Calculated properties

Within SOGGA11, Sb substituting for Sn in NbNiSn (P63/mmc) (1 in 12) is found to have a substitution energy of 0.08 eV. Zinc-site indium (In<sub>Zn</sub>) in ZnNa<sub>2</sub>Ge<sub>2</sub>Se<sub>6</sub> (Fmmm) (1 out of 4) was studied in HSE (remark: doubtful: the cell isn't fully relaxed), where its theoretical widest gap near the Fermi level equals 2.051 eV and its theoretical gap between filled and empty levels equals 0.000 eV. In the lab, undoped ZnNa2Ge2Se6 (tetragonal) shows a band gap of 2.36 eV. Within MACE-MPA-0 (machine-learned potential), tellurium-site bromine (Br<sub>Te</sub>) in CdCu<sub>2</sub>GeSe<sub>2</sub>Te<sub>2</sub> (Fmm2) (1 out of 8) is found to have a substitution energy of -0.33 eV. Ga<sub>3</sub>PdIr<sub>2</sub> (P4/mmm) was studied in v2-sregTM, where its density of states within about 0.2 eV of the Fermi level equals 0.238 states/eV per atom. Within r²SCAN, a neutral aluminum antisite on the tantalum site (Al<sub>Ta</sub>) in Al<sub>3</sub>CoTa<sub>2</sub> (R-3m) (24 atoms/cell) is found to have a density of states within about 0.4 eV of the Fermi level of 0.612 states/eV per atom. A neutral tin antisite on the silicon site (Sn<sub>Si</sub>) (site 1 of 3) in ordered Sn<sub>0.4</sub>Si<sub>0.6</sub> (I-4m2) (in the silicon-rich limit, using a cell of 30 atoms) was studied in r²SCAN+SOC (remark: doubtful: it includes the strain energy of another functional's geometry), where its formation energy equals -0.39 eV. Within HSE, a neutral gallium antisite on the indium site (Ga<sub>In</sub>) (site 1 of 4) in Ga<sub>2</sub>In<sub>4</sub>N<sub>5</sub>As (P1) (24 atoms/cell) is found to have a density of states within about 0.4 eV of the Fermi level of 0.058 states/eV per atom. Hf2ZnC (Cmcm) was studied in PET-MAD-S 1.6 (machine-learned potential) (remark: without LO-TO splitting), where its highest zone-center phonon equals 576 cm⁻¹. The neutral nitrogen vacancy (V<sub>N</sub>) in ZnLi<sub>4</sub>N<sub>2</sub> (R-3m) (28 atoms/cell) was studied in MS1 (remark: doubtful), where its net spin moment of the cell equals 0.156 μB and its largest spin moment on one atom equals 0.010 μB. K5H4F (Immm) was studied in HSE, where its lattice constant a equals 3.954 Å, its lattice constant b equals 5.592 Å, its lattice constant c equals 19.82 Å, its density equals 1.655 g/cm³, its mean distance to the nearest neighbour equals 2.768 Å and its shortest distance between two atoms equals 2.724 Å. Within DFT-LDA, I substituting for S in GeS2 (I-42d) (1 in 20) is found to have a net spin moment of the cell of 1 μB and a largest spin moment on one atom of 0.301 μB. Tin-site zinc (Zn<sub>Sn</sub>) in 4H-stannic sulfide (1 out of 8) was studied in r²SCAN (remark: doubtful: it includes the strain energy of another functional's geometry), where its substitution energy equals 2.24 eV. Sc<sub>8</sub>AsPS<sub>4</sub> (Amm2) was studied in vdW-DF2, where its density of states within about 0.4 eV of the Fermi level equals 0.635 states/eV per atom. A (110) film of PtCuAl (about 8 Å thick, with Co for the outermost Cu) was studied in GGA-PBEsol, where its mean distance to the nearest neighbour equals 2.429 Å, its height between the outermost atoms equals 6.145 Å and its distance from a replaced site to the nearest atom of the rest of the film equals 2.375 Å. In2SeS (Pmn21) was studied in DFT-LDA (remark: doubtful: it includes the strain energy of another functional's geometry), where its formation energy equals -0.52 eV per atom. Hf substituting for Ti in TiPtGa (P63/mmc) (1 in 12) was studied in GGA-PBEsol, where its substitution energy equals -0.10 eV. Within r²SCAN, BiNiLaBaO<sub>6</sub> (Cm) is found to have a lattice constant a of 9.899 Å, a lattice constant b of 5.752 Å and a lattice constant c of 5.828 Å. Within N12, the (101) surface of FeRh3Al2 (P4/mmm) (5.6 Å film) is found to have a density of states within about 0.2 eV of the Fermi level of 0.682 states/eV per atom, a spin polarisation near the Fermi level of -36.35 % and a largest spin moment on one atom of 3.036 μB. Within GGA-PBEsol, the (100) surface of Ir3RhAl4 (I4/mmm) (4.2 Å film) is found to have a surface energy of 2.39 J/m². Within r²SCAN, the (001) RuLiO<sub>3</sub> surface (P2<sub>1</sub>/m) (thickness t = 21.3 Å) is found to have a work function of 6.01 eV. Sulfur-site bromine (Br<sub>S</sub>) (site 2 of 2) in Y<sub>6</sub>As<sub>2</sub>PS<sub>3</sub> (P-1) (1 out of 9) was studied in r²SCAN+D3(BJ)-ATM, where its density of states within about 0.4 eV of the Fermi level equals 0.320 states/eV per atom. Nickel-site platinum (Pt<sub>Ni</sub>) (8-fold site) in Ni<sub>4</sub>Ti<sub>3</sub> (R-3) (1 out of 16) was studied in r²SCAN, where its density of states within about 0.4 eV of the Fermi level equals 0.788 states/eV per atom. Carbon-site nitrogen (N<sub>C</sub>) (next to 6 Zr) in ordered Hf<sub>0.5</sub>Zr<sub>1.5</sub>AlC (P3m1) (1 out of 8) was studied in GGA-PBEsol, where its density of states within about 0.4 eV of the Fermi level equals 0.361 states/eV per atom. alpha-plumbic oxide was studied in HSE, where its theoretical widest gap near the Fermi level equals 0.403 eV and its theoretical gap between filled and empty levels equals 0.403 eV. Experimentally, PbO2 (β, P42/mnm) has an optical gap of 1.7 eV. The neutral sulfur vacancy (V<sub>S</sub>) (site 3 of 7) in Zn<sub>3</sub>HgCd<sub>3</sub>S<sub>7</sub> (R3m) (42 atoms/cell) was studied in DFT-LDA, where its theoretical widest gap near the Fermi level equals 0.449 eV and its theoretical gap between filled and empty levels equals 0.449 eV. Within BEEF-vdW, platinum-site copper (Cu<sub>Pt</sub>) (4-fold site) in Pt<sub>3</sub>TiCa<sub>2</sub>Si<sub>4</sub> (C222) (1 out of 9) is found to have a density of states within about 0.4 eV of the Fermi level of 0.465 states/eV per atom. A (100) film of LaRhSb2 (about 13 Å thick (on the ordered crystal's own axes), with Lu for the outermost La) was studied in N12, where its work function equals 3.80 eV. Copper-site lead (Pb<sub>Cu</sub>) (site 2 of 2) in permingeatite (Cu<sub>3</sub>SbSe<sub>4</sub>) (16.7% Pb doping) was studied in MS-B86bl, where its density of states within about 0.4 eV of the Fermi level equals 0.525 states/eV per atom. Within GGA-PBEsol, vanadium-site titanium (Ti<sub>V</sub>) in trivanadium tetrasulfide (V<sub>3</sub>S<sub>4</sub>) (P6<sub>3</sub>/m) (1 out of 12) is found to have a density of states within about 0.4 eV of the Fermi level of 0.565 states/eV per atom. Within GW (G0W0@PBE), hexagonal trisodium phosphide (P6<sub>3</sub>/mmc) is found to have a theoretical band gap of 1.00 eV. Within HSE, the (100) Ga<sub>3</sub>MgBa surface (I-4m2) (thickness t = 9.0 Å) is found to have a density of states within about 0.2 eV of the Fermi level of 0.376 states/eV per atom. Within HSEsol, the (010) surface of WTi2VC4 (C2/m) (7.5 Å film) (remark: doubtful: it includes the strain energy of another functional's geometry) is found to have a surface energy of 3.65 J/m².